r²SCAN run on MnNi2Zn in Fm-3m, (110) surface, 8.0 Å film (remark: doubtful) finished: spin polarization near the Fermi level = -21.71 %
r²SCAN run on infinite-layer SrCuO2, Cr replacing Cu (Cr(Cu)), 1 in 8 finished: spin polarization near the Fermi level = 33.14 %, net spin magnetisation per cell = 4.495 μB